Calculated properties

Formula, Space group, Case, Method, Remark, Result, experiment
MgBa2B6O12, R-3, -, r2SCAN, -, average Ba vibrational frequency ω_av 100 cm^-1; average Mg vibrational frequency ω_av 298 cm^-1; average B vibrational frequency ω_av 910 cm^-1; average O vibrational frequency ω_av 524 cm^-1, -
MnRhTiS4, Cm, at 300 K, r2SCAN, "metallic, and in good metals electrons carry most of the heat; the lattice part leaves out scattering by electrons, so may be too high", "lattice contribution to the thermal conductivity parallel to a 1.7 W/(m·K); κ_L,b 2.8 W/(m·K); phonon thermal conductivity parallel to c 2.1 W/(m·K)", -
BiTeO4, C2, -, r2SCAN, -, static k value 39, "BiTeO4 (phase not stated): static permittivity 39 (ceramic, microwave frequency, sintered in oxygen)"
silica, C222, -, r2SCAN, -, elastic modulus c44 10.4 GPa; elastic modulus c55 44.4 GPa; elastic modulus c66 17.4 GPa, -
CuAlGeTe4, I-4, -, r2SCAN+rVV10, -, Cu–Te nearest-neighbor distance 2.58 Å; Ge–Te nearest-neighbor distance 2.62 Å; Al–Te nearest-neighbor distance 2.63 Å, -
GaCdSbSe, R3m, -, r2SCAN+rVV10, -, Cd root mean square displacement (1D RMSD) at 298 K 0.137 Å; Ga root mean square displacement (1D RMSD) at 298 K 0.113 Å; Sb root mean square displacement (1D RMSD) at 298 K 0.105 Å; Se root mean square displacement (1D RMSD) at 298 K 0.116 Å, -
ilmenite-type ZnTiO3, R-3, Zn 2p3/2 core level, HSE06, -, core-electron binding energy (CEBE) measured from the VB top 1015.90 eV, -
Ga4MnO8, C2/m, at 600 K, r2SCAN+U, -, "lattice contribution to the thermal conductivity parallel to a 4.9 W/(m·K); κ_L,b 12 W/(m·K); phonon thermal conductivity parallel to c 6.6 W/(m·K)", -